Simulation summary

a-InGaZnO<sub>4</sub>, O atom (bonded to 3 In and 1 Zn; 3.87 Å from the defect) at an O vacancy (charge 0; the missing O was bonded to 1 In and 3 Zn; nearest metals Zn at 1.7 Å, Zn at 1.9 Å, In at 2.0 Å, Zn at 2.5 Å and Ga at 3.5 Å); LAK on r2SCAN geometries (remark: such values missed their lab check; a learned potential made the glass; it may ionize in a larger cell); quadrupole coupling C_Q of ¹⁷O 3.05 MHz